Calculated properties

| Crystal | System | Method | Remark | n-type Schottky barrier for P away from the electrode relative to P toward it [eV] |
|---|---|---|---|---|
| (111)-oriented polar orthorhombic Hf0.5Zr0.5O2 (space group Pca2_1) between short-circuited (0001)-oriented ruthenium electrodes | 6 cation planes thick, ordered alloy, hcp Ru strained to fit the film, abrupt single-domain model, polarization counted from cubic fluorite, with Y in place of all the outermost cations and 1/2 O removed for each outermost cation at its top interface, at the bottom electrode | PBEsol with a finer k-mesh on r2SCAN+rVV10 geometries | the same calculation in r2SCAN+rVV10 missed its lab check; includes any change in the interface's bonding | -0.20 |